- C diffusion along the Σ9 (114)[1-10] STGB in fcc Cu: RPBE (remark: the same calculation in r2SCAN missed its lab check) total activation energy for diffusion along [1-10] 0.65 eV, total activation energy for diffusion along [22-1] 1.23 eV, minimum activation energy over directions, referenced to bulk diffusion -0.41 eV, difference between grain-boundary and bulk activation energies plus segregation energy (lowest-barrier direction) -0.78 eV